Calculated properties

Pt (Fm-3m, No. 225), freestanding (111) thin film (t = 0.68 nm), slab of 3 atomic layers, ordered Cl adlayer (7.5 atoms/nm²) on the top surface, 300 K, transport along [1-21] | r2SCAN on rescaled PBEsol geometries (remark: not checked against measurements; the adsorbed atoms are so close that they probably repel and overlap) | G_ball/W (ΔEF = -0.2 eV) 13.3 G₀/nm | G_ball/W (ΔEF = -0.1 eV) 14.2 G₀/nm | G_ball/W (ΔEF = +0.1 eV) 12.3 G₀/nm | G_ball/W (ΔEF = +0.2 eV) 11.1 G₀/nm
a-InGaZnO (In:Ga:Zn = 1:3:6), O vacancy holding one H (charge 0; as H on metal; the missing O was bonded to 2 Ga and 1 Zn; nearest metals Ga at 1.7 Å, Zn at 2.0 Å, Ga at 2.3 Å, Zn at 3.2 Å and Ga at 3.3 Å) | r2SCAN meta-GGA (remark: not checked against measurements; a learned potential made the glass; this form is never the stable one in HSE06) | In, Ga and H hyperfine-induced ESR width (SD of the full spectrum about its centre) 27.4 mT | standard deviation of the complete electron paramagnetic resonance line shape from hyperfine coupling to all indium, gallium and hydrogen nuclei but the single largest contributor 10.0 mT | fractional spin participation ratio in a supercell of approximately 150 atoms 0.051
pristine Cu(110), ordered monolayer of the amine C18H39N (R-NH2 → RNH2*, R = octadecyl), 3.72 molecules/nm², 1 per cell | rev-vdW-DF2 (remark: this kind of calculation missed its lab check) | SAM thickness (uncoated surface's top atom to molecules' top atom, H atoms excluded) 17.1 Å
interstitial Zn near the a-SiO2/a-InGaZnO4 interface in structure model 2, d = 0.7 Å from interface 1 into a-SiO2, bonding: 4 O (q = +2), 4 O (q = 0) | HSE06 hybrid DFT (remark: one site in one model; shallow levels aren't counted; includes a wider rearrangement of the stack) | Fermi-level-independent charge state in the band gap of amorphous InGaZnO4 2 e
HfO2 (Pca21), N on O's site next to Sc on Hf's site, charge +1, spin 1/2, on the O site with 3 Hf at a mean 2.10 Å, about C1 symmetry, nucleus: Hf with 7 O at 2.05 to 2.41 Å, 3.22 Å from the atom with the most spin | DD-PBE0 on HSE06 geometries (remark: the electron may be partly the host's own) | N↑ − N↓ in the atom's Voronoi cell 0.008 electrons
a-InGaZnO (In:Ga:Zn = 1:1:2), Ga atom (neighbours O at 1.82, 1.85 and 1.86 Å; H at 1.65 Å; nearest metal Ga at 3.01 Å; 1.65 Å from the defect) at an O vacancy holding one H (charge +1; as H on metal; the missing O was bonded to 1 Ga and 2 Zn; nearest metals Ga at 1.9 Å, Zn at 1.9 Å, Zn at 2.5 Å, Ga at 3.3 Å and Zn at 3.4 Å) | r2SCAN meta-GGA (remark: not checked against measurements; a learned potential made the glass; without the cell's charged background, about 0.2 eV higher per unit of positive charge; with the core hole its sign may differ) | initial-state chemical shift of the Ga 1s binding energy from its mean in the defect-free film 0.56 eV | initial-state Ga 1s core-level binding energy shift relative to the same atom in the defect-free structure 0.67 eV
4H-SiC, gold interstitial defect (Au_i), 4H polytype, charge 0, spin 1/2, about C1 symmetry, nucleus: Si with 4 C at 1.81 to 1.90 Å, 2.69 Å from the atom with the most spin | DD-PBE0 on HSE06 geometries (remark: this charge is never the stable one) | N↑ − N↓ in the atom's Voronoi cell 0.043 electrons
Hf(CH3O)* → Hf* + CH3O* on the Hf/N-terminated HfN(100) surface | optB88-vdW//rev-vdW-DF2 (remark: the same calculation in rev-vdW-DF2 missed its lab check) | activation barrier relative to the adsorbed reactant 1.30 eV
wurtzite AlN (P6_3mc, No. 186), boron-sulfur pair (B_Al–S_N), charge 0, spin 1/2, about Cs symmetry, nucleus: S with 3 Al at 2.18 to 2.21 Å, part of the defect, 2.52 Å from the atom with the most spin | HSE06 hybrid DFT (remark: this charge is never the stable one; the isotropic part lacks core polarization) | ³³S Fermi contact hyperfine coupling 0.74 MHz | anisotropic ³³S hyperfine parameter b (A∥ = a + 2b) 0.23 MHz
amorphous InGaZnO4, reaction Ga-O + NH3 → Ga-NH2 + H-O of one molecule with one Ga-O bond, at one 2 Å bond picked for a low transition state, with the attacked Ga bonded to 5 O, and the leaving O to 2 Ga and 2 In at angles of 93°, 100° and 121° to the bond | transition-state theory on r2SCAN+rVV10 (remark: not checked against measurements; a learned potential made the glass; other bonds change too; may be several orders of magnitude too high; the search is unsure in glasses with a metal; includes the molecule's move from another atom, where it may react more easily; rough, as the saddle's unstable mode wasn't resolved; the attacked bond doesn't fully break; no tunnelling or back reaction) | log10 of the reaction rate constant k in s⁻¹ at 25 °C, starting from the molecular precursor state beside the bond -5.3
bond scission of adsorbed SiCl2 that gives SiCl* and Cl* on rhodium (100) | harmonic transition-state theory on optB88-vdW//rev-vdW-DF2 (remark: the same calculation in rev-vdW-DF2 missed its lab check on barriers; the saddle is mainly another motion than the bond's breaking) | log10 kf(200 °C) in s⁻¹ 9.9 | log10 kf(300 °C) in s⁻¹ 10.4 | log10 kf(400 °C) in s⁻¹ 10.7 | log10 kb (s⁻¹ per site, unit coverages) at 300 °C -0.4 | reactive sticking coefficient at 300 °C (log10) 0.0
amorphous indium-gallium oxide (1:2 In:Ga), O atom (bonded to 1 In and 2 Ga; 3.76 Å from the defect) at an O vacancy holding one H (charge -1; as H on metal; the missing O was bonded to 2 In and 2 Ga; nearest metals In at 1.8 Å, Ga at 2.0 Å, In at 2.1 Å, Ga at 2.5 Å and Ga at 3.7 Å) | r2SCAN meta-GGA (remark: not checked against measurements; a learned potential made the glass; metals trap two of the electrons, and in HSE06 such forms are almost never as stable as charge +1; without the cell's charged background, about 0.2 eV higher per unit of positive charge; with the core hole its sign may differ) | initial-state chemical shift of the O 1s binding energy from its mean in the defect-free film -0.07 eV | initial-state O 1s core-level binding energy shift relative to the same atom in the defect-free structure -0.31 eV
wurtzite ZnO (P6_3mc, No. 186), substitutional phosphorus impurity at the oxygen site (P_O), overall spin moment 0 μB when the defect charge is +1, 1 μB when it is 0 | HISS (remark: one charge is never the lowest (negative U); a lower electronic state was found; such values missed their lab check) | lattice relaxation energy in charge state +1, starting from the relaxed structure of charge state 0 1.40 eV
amorphous In-Ga-Zn oxide (In:Ga:Zn = 5:1:6), O atom (of a hydroxyl; neighbours In at 2.09 Å (which has 6 O), Zn at 2.12 Å (4 O), In at 2.34 Å (5 O); H at 0.975 Å; 0.98 Å from the defect) at interstitial H (charge -1; as a hydroxyl; nearest metals Zn at 2.4 Å, In at 2.4 Å, Zn at 2.4 Å, In at 2.5 Å and Zn at 2.9 Å) | r2SCAN meta-GGA (remark: such values missed their lab check; a learned potential made the glass; the structure isn't a minimum in HSE06; it may ionize in a larger cell; metals trap two of the electrons, and in HSE06 such forms are almost never as stable as charge +1) | electric quadrupole coupling constant C_Q of the O-17 nucleus -5.40 MHz | asymmetry parameter of the nuclear quadrupole interaction 0.49
a-InGaZnO (In:Ga:Zn = 3:2:1), O atom (bonded to 2 Ga and 1 Zn; 3.88 Å from the defect) at an O vacancy with one H 2.9 Å away (charge -1; as H on metal; the missing O was bonded to 1 In, 1 Ga and 2 Zn; the metals nearest to the vacant site are Ga at 1.7 Å, In at 1.9 Å, Zn at 2.2 Å, Zn at 2.3 Å and In at 3.6 Å) | LAK on r2SCAN geometries (remark: such values missed their lab check; a learned potential made the glass; it may ionize in a larger cell; metals trap two of the electrons, and in HSE06 such forms are almost never as stable as charge +1) | electric quadrupole coupling constant C_Q of the O-17 nucleus 4.74 MHz
the gas-phase addition VOCl3 + HI → V(OH)Cl3I | transition-state theory with Eckart tunneling on ωB97M-V//ωB97X-D3(BJ) (remark: not checked against measurements; may be far slower at low pressure) | decadic logarithm of the reaction rate constant in cm³ per molecule per second at 100 °C in the high-pressure limit -29.8 | decadic logarithm of the reaction rate constant in cm³ per molecule per second at 200 °C in the high-pressure limit -26.3 | decadic logarithm of the reaction rate constant in cm³ per molecule per second at 300 °C in the high-pressure limit -24.0 | decadic logarithm of the reaction rate constant in cm³ per molecule per second at 400 °C in the high-pressure limit -22.4
Ru(0001) surface with a monolayer of hydrogen adsorbed at fcc hollow sites, C atom (in a molecule with no bond to the surface; bonded to H and 2 C; one of 5 alike) of intact adsorbed benzaldehyde, surface concentration Γ = 0.99 nm⁻² | PBEsol ΔSCF on r2SCAN+rVV10 geometries (remark: not checked against measurements; a charge-transfer final state, so the main line may lie higher) | core-level C 1s binding-energy shift (relative to C bonded to H and 2 C in gaseous benzaldehyde, a mean over 5 such atoms, after adding the adsorbate-free surface's work function) -1.73 eV
wurtzite ZnO with In on 8.33% of the cation sites and compensating vacancies on 4.17% of the cation sites, stress-free, one quasi-random Zn42In4O48 cell, uniform polarization reversal through the layered hexagonal structure | DFT-LDA (remark: not checked against measurements) | ΔEsw (switching barrier) 81.6 meV per formula unit | ΔE between final and initial polarization states, E_final − E_initial, with dopants kept on their original sites -4.5 meV per formula unit | ferroelectric polarization Ps along c, half of the total reversal 2P_s 80.4 μC/cm²
a-InGaZnO (In:Ga:Zn = 2:1:3), O atom (bonded to 2 In and 2 Zn; 3.76 Å from the defect) at an O vacancy (charge +2; the missing O was bonded to 1 In, 1 Ga and 2 Zn; nearest metals Zn at 2.2 Å, Ga at 2.3 Å, Zn at 2.4 Å, In at 2.6 Å and Zn at 3.4 Å) | HSE06 on r2SCAN geometries (remark: such values missed their lab check; a learned potential made the glass) | electric quadrupole coupling constant C_Q of the O-17 nucleus -3.33 MHz
O-covered (15.3 per nm²) rearranged C54-TiSi2(001), starting from the bare surface, cell area 1.57 nm² | r2SCAN+rVV10 (remark: a rebuilt layer, which a real surface needn't reach; from a provisional projection) | mean pre-modification ICOHP of the unbroken back bonds to Ti for a lifted surface Si atom that binds 4 added O -1.65 eV | average ICOHP of the intact Si–Ti back bonds after modification for a lifted surface Si atom bonded to 4 added O -0.31 eV
gaseous SnF(OH)3, name: fluorotrihydroxotin | binary-encounter-Bethe (BEB) theory on Hartree-Fock orbitals with an ωB97M-V threshold (remark: this method missed its lab check) | maximum total ionisation cross section by electron impact 8.78 Å²
diffusion of the pair of substitutional S and a vacancy on Si sites along the coincidence interface of C54 TiSi2(001) with two sheets of graphene, matched at 1:4 surface cells, rotated by 0.1°, graphene strained by -2.8% and -3.4%, with a the shortest axis and c the longest | rev-vdW-DF2 (remark: the same calculation in r2SCAN missed its lab check; an idealized interface) | diffusion barrier along [110] 2.37 eV | migration barrier in the plane, perpendicular to [110] 2.37 eV | lowest activation energy for migration along the boundary minus that in the bulk 1.56 eV | migration barrier in the easiest direction minus the bulk's, plus the segregation energy -1.11 eV
monoclinic ZrO2 (P21/c), C on O's site next to Ga on Zr's site, charge +2, at a 3-fold site of O, C1 symmetry, local vibrational mode: the highest of 2 | PBEsol at r2SCAN's lattice (remark: its lab check passed, but had no case like this) | harmonic frequency 1205 cm^-1
Si–O bond breaking mediated by two HF in the SiO2 model compound Si(OSiH3)3-OSiH3 in water, associative route in 1 M pre-associated etchant with 3 extra explicit solvent waters | ωB97M-V/SMD//B3LYP-D4 (remark: this method missed its lab check; in ωB97M-V/SMD it lies below a neighboring minimum, so is no barrier from that side) | TS2 free energy referenced to the free reactants (H-transfer step, T = 25 °C) 54.1 kJ/mol